Simulation summary

Within PET-OMat-S (machine-learned potential), Ca2NiZn2 (Immm) is found to have a lowest optical phonon at the zone centre (negative if imaginary) of 54.90 cm⁻¹. Within PET-OMat-S (machine-learned potential), Co2Pt2Cu (Imm2) is found to have a lowest optical phonon at the zone centre (negative if imaginary) of 83.44 cm⁻¹. C14H16Cu2N8S4 (P-1) was studied in r2SCAN+D3(BJ), where its lowest optical phonon at the zone centre (negative if imaginary) equals 53.57 cm⁻¹. Within PET-MAD-S 1.6 (machine-learned potential), Ta4Ti3 (P6/mmm) is found to have a lowest optical phonon at the zone centre (negative if imaginary) of 74.22 cm⁻¹. Within SevenNet-l3i5 (machine-learned potential), Ta3VO8 (I-42m) is found to have a lowest optical phonon at the zone centre (negative if imaginary) of -126.4 cm⁻¹. Ga2Al4AsSb5 (Pmm2) was studied in DFT-PBEsol, where its lowest optical phonon at the zone centre (negative if imaginary) equals 45.13 cm⁻¹. Within DFT-r2SCAN, BeZnSeTe (Pmm2) (-3% biaxial strain in the (010) plane, other dimensions held) is found to have a lowest optical phonon at the zone centre (negative if imaginary) of 83.71 cm⁻¹, a mean electronic relative permittivity of 6.812 and a long-wavelength refractive index (mean over directions) of 2.610. Ga3PAs2 (I-4m2) was studied in DFT-PBEsol, where its lowest optical phonon at the zone centre (negative if imaginary) equals 71.93 cm⁻¹.